When the reaction cyclo[C(CH2CH3)(Si)CHCHCHCH]* → (EtCp)* + Si* on Si-terminated NiSi2(111) is calculated with harmonic transition-state theory on RPBE//rev-vdW-DF2, the log₁₀ of the forward rate constant k<sub>f</sub> (s⁻¹) at 200 °C is 6.5, the log₁₀ of the forward rate constant k<sub>f</sub> (s⁻¹) at 300 °C is 7.8, the log₁₀ of the forward rate constant k<sub>f</sub> (s⁻¹) at 400 °C is 8.7 and the log10 of the reverse rate constant in s⁻¹ at 300 °C, per site at unit coverages is 1.4.
We ran transition-state theory on r2SCAN+rVV10 on tetrakis(ethylmethylamido)hafnium adsorbed on amorphous Si<sub>3</sub>N<sub>4</sub> with 4.3×10¹⁴ cm⁻² NH<sub>2</sub> and 4.3×10¹⁴ cm⁻² NH (2.33 nm² supercell, gas pressure 10 Pa) (remark: not checked against measurements; one patch of a glass that a learned potential made; the slab has a lower form) and found that its log10 of the equilibrium fractional coverage by the intact molecule at 250 °C, ignoring reactions is -6.3.
When the reaction CH3CC* → CH2CC* + H* on Mo(111) is calculated with harmonic transition-state theory on optB88-vdW//rev-vdW-DF2 (remark: the same calculation in rev-vdW-DF2 missed its lab check on barriers), the log₁₀ of the forward rate constant k<sub>f</sub> (s⁻¹) at 200 °C is 8.9, the log₁₀ of the forward rate constant k<sub>f</sub> (s⁻¹) at 300 °C is 9.6, the log₁₀ of the forward rate constant k<sub>f</sub> (s⁻¹) at 400 °C is 10.0 and the log10 of the reverse rate constant in s⁻¹ at 300 °C, per site at unit coverages is 5.3.
We ran r2SCAN with a full core hole on an O atom (of a hydroxyl; neighbours Zn at 2.11 Å (which has 4 O), In at 2.24 Å (5 O), Zn at 2.25 Å (4 O); H at 0.975 Å; 0.98 Å from the defect) at interstitial H (charge +1; as a hydroxyl; nearest metals Zn at 2.4 Å, Zn at 2.4 Å, Ga at 2.7 Å, In at 2.9 Å and Zn at 3.4 Å) in amorphous InGaZnO<sub>4</sub> with a low mass density of 4.75 g cm⁻³ (remark: such values missed their lab check; a learned potential made the glass) and found that its oxygen K-edge absorption threshold shift ΔE relative to the same atom in the absence of the defect is 1.94 eV and its centre-of-gravity shift of the O K-edge absorption spectrum with respect to the same atom in the defect-free cell is 0.57 eV.
When the etch reaction GaF3(s) + Hhfac(g) → GaF2(hfac)(g) + HF(g) of solid GaF<sub>3</sub> (R-3c) is calculated with RPBE//r2SCAN+rVV10 (remark: only r2SCAN+rVV10 has a lab check's verdict), the overall ΔE per removed atom is 0.64 eV.
When the gas-phase dissociative ionization e⁻ + GeMe3(iPr) → GeMe2(iPr)⁺ + CH3 + 2 e⁻ is calculated with ωB97M-V//ωB97X-D3(BJ) (remark: not checked against measurements), the thermochemical reaction threshold ΔE(0 K) is 9.58 eV.
When the aqueous TaO(OH)<sub>2</sub>-OTaO(OH)<sub>2</sub> + HF<sub>2</sub>⁻ reaction (Ta–O cleavage, Ta<sub>2</sub>O<sub>5</sub> cluster model) (1 M etchant, 3 more waters treated explicitly, bond from the metal to the incoming group forms first) is calculated with ωB97M-V/SMD//B3LYP-D4 (remark: this method missed its lab check; no saddle was found, so a constrained structure stands in for it; includes the metal's uptake of water; the metal may hold too few waters; forms with a further bridge, which can be much lower, were left out), the electronic energy of the fourth transition state (Ta–O bond breaking) with respect to the isolated reactants is -155.0 kJ mol⁻¹.
We ran transition-state theory on r2SCAN+rVV10 on the reaction Cl* + BuSH → SBu* + HCl (BuSH = butanethiol) on Cu(100), with half a layer of Cl in fourfold hollows (c(2×2)) (1.01 nm² supercell, gas pressure 10 Pa) (remark: this method missed its lab check on sticking probabilities) and found that its lg(r<sub>net</sub> / s⁻¹) per site, competing pathways excluded, T = 150 °C is -11.5, its lg(r<sub>net</sub> / s⁻¹) per site, competing pathways excluded, T = 250 °C is -9.6, its lg(r<sub>net</sub> / s⁻¹) per site, competing pathways excluded, T = 350 °C is -8.3 and its lg(r<sub>net</sub> / s⁻¹) per site, competing pathways excluded, T = 450 °C is -7.3.
When the reaction Mo(CO)6 → Mo(CO)5* + CO on amorphous SiO2 with 4.1 F per nm² (1.45 nm² cell) is calculated with optB88-vdW//r2SCAN+rVV10 (remark: r2SCAN+rVV10 missed its lab check on barriers; one patch of a glass that a learned potential made; the saddle may be that of another motion; the slab has a lower form), the activation energy from the adsorbed state is 1.58 eV and the apparent barrier (transition state vs. separated reactants) is 0.75 eV.
We ran r2SCAN-D4/SMD//B3LYP-D4 with 12 explicit outer waters on H⁺ release from C<sub>7</sub>H<sub>5</sub>NO<sub>4</sub> forming C<sub>7</sub>H<sub>4</sub>NO<sub>4</sub>⁻ in aqueous medium (ligand, in any protonation state: dipicolinate) (remark: the method's mean absolute error on like measurements is 2.0 log units) and found that its dissociation constant (pKa, 25 °C) is -0.6.
We ran r2SCAN-D4//ωB97X-D3(BJ) on the gas-phase dissociation HONO → N(OH) + O (parent molecule: nitrous acid) (remark: not checked against measurements) and found that its bond dissociation energy at 0 K is 5.41 eV.
We ran HSE06 on r2SCAN+rVV10 geometries on polar orthorhombic (Pca21) ZrO2 with N on 3.12% of the anion sites and compensating vacancies on 1.56% of the O sites (stress-free, Zr32O61N2 cell, uniform polarization reversal through the tetragonal structure) and found that its computed E<sub>gap</sub> (at the transition state) is 4.7 eV.